First-principles data

Formula	Space group	Theory	Result
K2Nb(O2)F5	Cmcm	r²SCAN+rVV10	D_calc 3.23 g/cc; E_coh 4.76 eV per atom
Hf3In2N2	R-3m	DFT (r2SCAN)	D_calc 11.49 g/cc; decomposition energy ΔEd (compound minus competing phases) 98 meV per atom; E_coh 5.90 eV per atom; DOS at the Fermi level 0.52 per eV per atom